r2SCAN meta-GGA run on cuprite (Cu₂O), Cl-for-O substitution, in its lowest form at each charge (remark: not checked against measurements) finished: relaxation volume (charge +1, Fermi level at the valence band top) = 17.1 Å³, relaxation volume (charge +1, Fermi level at the conduction band bottom) = 20.0 Å³, slope of the formation energy with tensile biaxial strain in the (001) plane (charge +1, Fermi level at the valence band top) = -34 meV/%, slope of the formation energy with tensile strain under uniaxial stress along [110] (charge +1, Fermi level at the valence band top) = -7 meV/%
r2SCAN meta-GGA run on amorphous 1:4:1 indium-gallium-zinc oxide, Ga atom (neighbours O at 1.81, 1.83 and 1.88 Å; nearest metal Zn at 2.88 Å; 1.75 Å from the defect) with the most spin in its sphere at an O vacancy holding one H (charge 0; as H on metal; the missing O was bonded to 1 In, 1 Ga and 1 Zn; nearest metals Ga at 1.7 Å, In at 1.8 Å, Zn at 2.1 Å, Ga at 3.5 Å and Zn at 3.6 Å) (remark: a learned potential made the glass; it may ionize in a larger cell; this form is never the stable one in HSE06) finished: net s spin on the atom (in its PAW sphere) = 0.061 electrons, net p spin on the atom (in its PAW sphere) = 0.075 electrons, net d spin on the atom (in its PAW sphere) = 0.009 electrons
LC-ωPBE-D3(BJ)/SMD//B3LYP-D4 run on the aqueous cleavage of the Si-N bond of Si(OH)3-NHSi(OH)3 (a cluster model of silicon nitride) by H3PO4, 3 further explicit waters, etchant at 1 mol/L, associative path (remark: this method missed its lab check; the change with temperature is unreliable; ωB97M-V's Si-N barriers are far below those from measured etch rates) finished: log10 of the Eyring rate per bond in s⁻¹ (80 °C, 1 mol/L of etchant) = 5.5, log10 of the Eyring rate per bond in s⁻¹ (160 °C, 1 mol/L of etchant) = 4.7
HSE06 on r2SCAN geometries run on amorphous 2:2:1 indium-gallium-zinc oxide, O atom (neighbours Ga at 1.80 Å (which has 5 O), Zn at 1.94 Å (4 O), Zn at 1.95 Å (4 O); H at 2.22 Å; 2.22 Å from the defect) at interstitial H (charge 0; as H on metal; nearest metals Zn at 2.0 Å, Zn at 2.1 Å, Ga at 2.8 Å, Zn at 2.9 Å and Ga at 3.0 Å) (remark: a learned potential made the glass; this form is never the stable one in HSE06) finished: net s spin on the atom (in its PAW sphere) = 0.005 electrons, net p spin on the atom (in its PAW sphere) = 0.092 electrons
ωB97M-V/SMD//B3LYP-D4 run on the aqueous cleavage of the Si-Si bond of Si(OH)2-Si on an edge of a ten-atom cage cut from silicon and capped with H, as on a (100) face (a cluster model of silicon) by F⁻, 3 further explicit waters, etchant at 1 mol/L, associative path (remark: this method missed its lab check) finished: Gibbs energy of the reactant complex relative to the separated reactants (25 °C) = 12.5 kJ/mol, Gibbs energy of the first transition state relative to the separated reactants (Si-F forms, 25 °C) = 33.2 kJ/mol, Gibbs energy of the first intermediate relative to the separated reactants (adduct, 25 °C) = 21.8 kJ/mol, Gibbs energy of the second transition state relative to the separated reactants (Si-Si breaks, 25 °C) = 26.3 kJ/mol, Gibbs energy of the second intermediate relative to the separated reactants (with the bond broken and a new group on the center, 25 °C) = 5.8 kJ/mol, Gibbs energy of the third transition state relative to the separated reactants (H transfer, 25 °C) = 21.6 kJ/mol
r2SCAN meta-GGA run on C in Fd-3m, cubic, coherent (111) twin boundary, under 3% tensile strain along the plane's normal, counting the work against that constant stress, repeated every 36 Å (remark: not checked against measurements; a shift away from the gap comes only from the repetition) finished: calculated band gap narrowing = -0.039 eV, valence band edge relative to the perfect crystal's = 0.016 eV, conduction band edge relative to the perfect crystal's = 0.055 eV
RPBE//r2SCAN+rVV10 run on hydroxylated (0001) surface of α-Al₂O₃ with a bridging OH density of 15.3 nm⁻², reaction O-H* + HfCl4 → O-HfCl3* + HCl (first ligand exchange), 1.37 nm² cell (remark: not checked against measurements) finished: adsorption energy before reaction (negative if bound) = -0.60 eV, reaction energy (from the separated reactants to the separated products, at the best site found) = -0.61 eV
r2SCAN on r2SCAN+rVV10 geometries run on α-cristobalite SiO₂(101) slab with single (Q3) silanols at a coverage of 4.9 nm⁻², Hf atom (in C3H11HfO6Ti; bonded to 4 O, and to 2 O of the surface) of the adsorbed product of the step Hf-O-H* + Ti(OMe)4 → Hf-O-Ti(OMe)3* + MeOH (earlier: HfCl4 binds at O-H and loses Cl as HCl, then H2O replaces the grafted group's Cl with OH, releasing HCl (three times)), coverage 0.61 per nm² (remark: the product may have lower forms) finished: Bader charge of Hf (ground state) = 2.65 e, Bader charge of Hf (with the core hole, counting its charge) = 2.82 e, adsorbate's gain of Bader electrons with the core hole (which overstates the charge transfer) = 0.27
r2SCAN+rVV10 run on 4H-SiC(0001), with one H on each top Si atom, after replacing 9.2 H per nm² by F, 0.98 nm² cell (remark: a rebuilt layer, which a real surface needn't reach; on the hexagonally stacked one of this polytype's two terraces) finished: mean Bader charge before the modification (surface Si bonded to 1 F of the added atoms) = 2.87 e, mean Bader charge after the modification (surface Si bonded to 1 F of the added atoms) = 3.04 e, mean length of the intact back bonds to C before the modification (surface Si bonded to 1 F of the added atoms) = 1.879 Å, mean length of the intact back bonds to C after the modification (surface Si bonded to 1 F of the added atoms) = 1.870 Å
LAK with a full core hole on r2SCAN geometries run on amorphous InZnO_x (In/Zn = 1/1), O atom (neighbours Zn at 1.94 Å (which has 4 O), In at 2.09 Å (5 O), In at 2.24 Å (6 O), Zn at 2.27 Å (4 O); 1.68 Å from the defect) at an O vacancy (charge +2; the missing O was bonded to 1 In and 3 Zn; nearest metals Zn at 1.9 Å, In at 2.1 Å, Zn at 2.2 Å, Zn at 3.1 Å and Zn at 3.2 Å) (remark: such values missed their lab check; a learned potential made the glass) finished: shift of the onset of the O K-edge absorption (relative to the same atom without the defect) = -0.59 eV, shift of the centroid of the O K-edge absorption (relative to the same atom without the defect) = -0.05 eV
PBEsol on rescaled r2SCAN geometries run on Al in Fm-3m, cubic, pair of substitutional molybdenum (replacing aluminum) and interstitial nitrogen atoms, 108-site supercell, 3.50 Å apart, sharing 2 host neighbours, N beside 4 Al (remark: not checked against measurements; takes r2SCAN's k-mesh correction, which is too large for this functional; the interaction reaches far, so further shells and periodic images may matter; may not be converged with the k-mesh) finished: binding energy (positive if they attract) = -0.067 eV
ωB97M-V//ωB97X-D3(BJ) run on gas-phase dissociation C3F8⁻ (much stretched) → n-C3F7 + F⁻, parent molecule: octafluoropropane (remark: not checked against measurements; the ion is at best metastable) finished: dissociation energy at 0 K = 1.86 eV